Computed values

HgNa2Se2 (space group I4/mmm, No. 139), -1.6% biaxial strain in the (001) plane by DFT-HSE06 → calculated smallest direct gap 2.269 eV
Ba2TlRbBr6 (space group R3, No. 146), on the lattice of KTlBa2Br6 by DFT-HSE06 → calculated smallest direct gap 5.240 eV
Mg2CdZn2Se5 (space group R3m) by DFT-HSE06 → calculated smallest direct gap 2.275 eV, hole mass (harmonic mean over directions) 0.485 m_e
Mg2HgBeSe4 (space group R3m, No. 160), on the lattice of BeHgMg2S4 by evGW0@PBEsol → calculated smallest direct gap 2.142 eV
IrBaCsH6 (space group F-43m, No. 216) by DD-r2SCANH → calculated smallest direct gap 5.548 eV
ZnHg4S3Se2 (space group R3m, No. 160) by DFT-HSE06 → calculated smallest direct gap 0.294 eV
Ga3BP4 (space group Pmm2, No. 25) by DFT-HSE06 → calculated smallest direct gap 1.567 eV, hole mass (harmonic mean over directions) 0.250 m_e
Zn2CdCaS4 (space group Amm2, No. 38), +1.5% uniaxial strain along [100], other dimensions held by DFT-PBEsol → calculated smallest direct gap 1.596 eV